Q: What does DFT (r2SCAN) give for InAlP2 (P-4m2) with Mg on 12.5% of the In sites (1.4×10²¹ cm⁻³) (ordered alloy, periodic array of neutral dopants, at the undoped r2SCAN lattice, site symmetry -42m) (remark: not checked against measurements)?
A: The average first-shell distance around magnesium is 2.511 Å, the off-centre displacement of magnesium is 0.00 Å and the average first-shell distance around the replaced atom in the undoped lattice is 2.538 Å.

Q: What does DFT (r2SCAN) give for InAlP2 (space group P-4m2) in which Mg replaces 6.25% of the In atoms (6.8×10²⁰ cm⁻³) (atomically ordered alloy, regular array of charge-neutral dopants, local symmetry -42m, undoped lattice constants from r2SCAN) (remark: not checked against measurements)?
A: The average first-shell distance around magnesium is 2.512 Å, the off-centre displacement of magnesium is 0.00 Å and the average first-shell distance around the replaced atom in the undoped lattice is 2.538 Å.